formula; case; method; remark; result
otherwise H-covered Si(110); reaction Si3H8(g) → SiH(SiH3)2* + H* (dissociative adsorption) at two top atoms that surface each other across a trough (bare Si and bare Si), 1.25 nm² cell; HSE06-D3(BJ)//r2SCAN+rVV10; "r2SCAN+rVV10 missed its lab check on barriers; the saddle may be that of another motion"; "forward reaction barrier from the adsorbed state 0.04 eV; apparent barrier referenced to separated reactants -0.57 eV; activation energy of the reverse reaction 2.27 eV; overall energy barrier (largest rise from any state to a later one) 0.04 eV"
Si dangling bond (backed by two O and one Ge) with added H near the interface of SiO2 on Ge(001); 1.1 Å into the amorphous SiO2 from interface 2; r2SCAN meta-GGA; "one site in one model; a lower structure may be missing; the same calculation in HSE06 missed its lab check"; "H binding energy with respect to the isolated atom, Fermi energy at the valence-band edge of Ge (positive if binding is favourable) 2.77 eV; energy gained on binding a free hydrogen atom when the Fermi level lies at germanium mid-gap 2.90 eV; H binding energy with respect to the isolated atom, Fermi energy at the conduction-band edge of Ge (positive if binding is favourable) 3.04 eV"